Computed values

PBEsol predicts that AuGaHf4 (I422, #97) (remark: without LO-TO splitting) has a highest zone-center phonon frequency of 245 cm-1.